Simulation summary

NaNpS2 [R-3m]
functional: r2SCAN
density: 5.57 g/cm³

Mn2Co4Ga2C [I4/mmm]
functional: r2SCAN
nearest neighbours (Mn–C): 1.88 Å
nearest neighbours (Co–C): 1.92 Å
nearest neighbours (Co–Ga): 2.56 Å

Mn2CrGa [P4/mmm]
functional: r2SCAN
absorption of a small sphere in water (400 to 700 nm): 15 μm²/μm³
absorption of a small sphere in water (700 to 1350 nm): 4.9 μm²/μm³

LiUO3 [R3c]
functional: HSE06
calculated band gap: 3.72 eV